Computed values

CaNi4Si2 (space group P42/mnm) by hybrid DFT (HSE06) -> theoretical band gap 0.00 eV
Ag1 Ni1 Zn4, slab cut parallel to the (100) plane, about 13 Å thick ({001} on the underlying tetragonal axes) by DFT-PBEsol -> density of states within about 0.2 eV of the Fermi energy 0.312 states/eV per atom
Nb6PtGe (space group Pm-3), neutral Nb-on-Ge antisite, 32-atom cell, from the pure elements by hybrid DFT (HSE06) (remark: doubtful: it includes the strain energy of another functional's geometry) -> energy of formation 0.31 eV
CsRbPdSe2 (space group C2/m) by HSEsol -> aggregate compressional wave velocity V<sub>P</sub> 2.995 km/s, polycrystalline transverse sound velocity 1.556 km/s, Debye temperature from elastic constants 167.0 K
C1 N3 Zr4(10-10) surface (space group P-3m1, No. 164), 13.8 Å film by DFT (r2SCAN) -> surface formation energy 2.33 J m⁻²
Pb1 Se2 Sn1(101) surface (space group P4/nmm, No. 129), 8.0 Å film by DFT-PBEsol -> surface formation energy 0.37 J m⁻²
Cu1 Mo2 Ru1(110) surface (space group P4mm, No. 99), 9.0 Å film by DFT (r2SCAN) -> density of states within about 0.2 eV of the Fermi energy 0.914 states/eV per atom
Ag4 Cu3 (space group I4/mmm, No. 139) by SCAN+rVV10 (remark: doubtful: it includes the strain energy of another functional's geometry) -> E<sub>f</sub> 0.05 eV/atom
As1 P3 (space group R3, No. 146) by DFT-PBEsol -> B<sub>0</sub> 42 GPa
Mo1 Ta4 V1 (space group I4/mmm, No. 139) by DFT (r2SCAN) -> volume 16.8 Å3/atom
N4 Ta1 Zr3 (space group R-3m, No. 166), neutral antisite zirconium on the tantalum sublattice, 32-atom cell by hybrid DFT (HSE06) -> density of states within about 0.4 eV of the Fermi energy 0.290 states/eV per atom
Mo2 Nb1 Re1 S8 (space group Pmm2, No. 25), substitutional arsenic on the sulfur site (next to 1 Mo and 2 Re), 1 in 16 by HSE06+D3(BJ) -> density of states within about 0.4 eV of the Fermi energy 0.146 states/eV per atom
Te2 Y1 (space group P4/nmm, No. 129), neutral antisite tellurium on the yttrium sublattice, 24-atom cell, Y-rich by SOGGA (remark: doubtful: it includes the strain energy of another functional's geometry) -> energy of formation 6.23 eV
Ir1 O8 V2 W1 (space group Imm2, No. 44), neutral oxygen vacancy defect (site 4 of 4), 36-atom cell by DFT (r2SCAN) -> mean outward relaxation of the nearest neighbours around the defect -0.044 Å, largest host-atom relaxation distance 0.302 Å
Al1 Ga2 Zr6, slab cut parallel to the (10-10) plane, about 13 Å thick (on the ordered crystal's own axes) by DFT-PBEsol -> cell parameter a 3.749 Å, unit cell dimension b 7.492 Å, nearest-neighbor distance averaged over all atoms 2.793 Å, thickness d from the bottommost to the topmost atom 11.09 Å
Al1 Rh5 Ti4(101) surface (space group P4/mmm, No. 123), 8.6 Å film by DFT (r2SCAN) -> vacuum work function 3.74 eV
Al2 Sn4 Sr3 (space group C2/m, No. 12) by hybrid DFT (HSE06) -> density of states within about 0.4 eV of the Fermi energy 0.124 states/eV per atom
Fe1 In2 Se4 (space group I-4, No. 82), substitutional bismuth on the iron site, 1 in 5 by hybrid DFT (HSE06) (remark: doubtful: the moment doesn't fit the electron count, so bands are partly filled on this k-mesh) -> theoretical largest eigenvalue gap in the neighborhood of the Fermi level 1.857 eV, theoretical energy separation between the highest filled and lowest empty states 0.000 eV, total magnetic moment per cell 15.25 μ_B, largest on-site spin moment 3.523 μ_B
Ca1 Ge6 Mg8 Sr1 (space group I4/mmm, No. 139) by hybrid DFT (HSE06) (remark: doubtful: it includes the strain energy of another functional's geometry) -> energy of mixing ΔE<sub>mix</sub> (reference states: SrMg<sub>4</sub>Ge<sub>3</sub> and CaMg<sub>4</sub>Ge<sub>3</sub>, both in space group P4/mmm) 0.840 meV/atom
Al1 Cs1 F4 H4 O2 (space group C2/c, No. 15), neutral fluorine vacancy defect (site 1 of 2), 24-atom cell by optPBE-vdW -> total magnetic moment per cell 1 μ_B, largest on-site spin moment 0.071 μ_B
S1 Zr2 (space group P-3m1, No. 164), substitutional tellurium on the sulfur site, 1 in 9 by DFT (r2SCAN) -> cell parameter a 3.545 Å, unit-cell parameter c 5.752 Å, mean dopant–neighbour distance over the 6 closest atoms 2.757 Å, atomic volume change ΔΩ/Ω<sub>0</sub> 2.695 %
Pb3 S5 Sn2 (space group Immm, No. 71), neutral lead vacancy defect (site 2 of 2), 30-atom cell, from the pure elements by r²SCAN+SOC (remark: doubtful: it includes the strain energy of another functional's geometry) -> energy of formation 1.01 eV
Heusler DyPd₂Sn, Ga_Sn, on 1 of 8 sublattice sites by DFT (r2SCAN) (remark: doubtful: the cells may be in different spin or electronic states, so their differences needn't come from the stated change) -> density of states within about 0.4 eV of the Fermi energy 1.273 states/eV per atom, spin polarization P close to the Fermi level -63.04 %, total magnetic moment per cell 38.53 μ_B
Ir1 Na1 S2 (space group P-3m1, No. 164) by DFT (LDA) -> hole effective mass (harmonic mean over directions) 0.860 m₀